First-principles data

Formula & System & Theory & Remark & Result \\
\hline
the reaction Al(C2H5)3F* + RuF4* → Al(C2H5)2F* + Ru(C2H5)F4* on Al-terminated RuAl(100) & - & harmonic transition-state theory on rev-vdW-DF2 & this method missed its lab check on barriers; the barrier may be too low, as DFT didn't follow the whole path & lg(k$_{f}$/s⁻¹) at 200 °C, site-normalised, unit coverages 0.1; lg(k$_{f}$/s⁻¹) at 300 °C, site-normalised, unit coverages 2.3; lg(k$_{f}$/s⁻¹) at 400 °C, site-normalised, unit coverages 3.9; 300 °C reverse rate constant per site at unit coverages, log10(k/s⁻¹) 1.8 \\
free-standing Hf$_{0.5}$Zr$_{0.5}$O$_{2}$ slab (parent phase: polar orthorhombic Pca21, orientation: (101), cation layers: 8) & polar axis c, Hf and Zr in alternate planes, at -1.5% biaxial strain, with 1 × (OH⁻ added on the positive face and H⁺ added on the negative face) per 36 Å² cell & r2SCAN+rVV10 & not checked against measurements & in-plane stress σ along the 4.96 Å cell vector (bulk reference at the same strain, + tensile, − compressive) -6.52 GPa; bulk in-plane stress normal to the 4.96 Å cell axis at the film's strain (negative if compressive) -5.91 GPa; σ$_{12}$ magnitude for bulk material strained to match the film (axis 1 along the 4.96 Å cell edge, axis 2 in-plane) 0.06 GPa; surface stress component parallel to the 4.96 Å lattice vector (positive = tensile) 1.24 N/m; surface stress component perpendicular to the 4.96 Å axis (positive in tension) 5.63 N/m; absolute off-diagonal component of the surface stress tensor, with one axis along the 4.96 Å cell edge 1.45 N/m \\